Simulation summary

Crystal & System & Functional & Remark & Binding energy of the Ru 3d5/2 photoemission line (zero at the Fermi level, calibrated using one measured line) [eV] & Ru 3d5/2 binding energy shift relative to the substrate peak [eV] \\
\hline
O-precovered Ru(0001) (0.25 ML, hcp sites, 2×2) & surface Ru atom (bonded to 9 Ru, and to Cl of the adsorbate; 1.2 Å below the adsorbate-free surface's top heavy atom; one of 3 alike) beside reacted InCl3 (split into In (on Ru) and 3 × Cl (on Ru)), surface coverage 0.99 nm⁻² & RPBE ΔSCF on r2SCAN+rVV10 geometries & its lab check passed, but had no case like this; other products may be lower & 279.77 & -0.22 \\